The band of the rock of NH2 bonded to Si (3 modes per cell) at the reacting site before the step N-H* + SiMe3(NMe2) → N-SiMe3* + HNMe2 on Si(100)-(2×1), with one NH2 and one H on each dimer, and every NH2 on the same side of the row (1.2 nm² cell) was studied in r2SCAN+rVV10, where its intensity-weighted harmonic frequency ΣI_iω_i/ΣI_i equals 856 1/cm and its harmonic wavenumber with deuterium substituted for hydrogen equals 644 1/cm.
Within ωB97M-V//ωB97X-D3(BJ), gaseous CFCl2I (name: dichlorofluoroiodomethane) is found to have an energy of the relaxed cation relative to the cation at the neutral geometry of -0.19 eV and an anion relaxation energy (E_relaxed − E_neutral geometry) of -1.11 eV.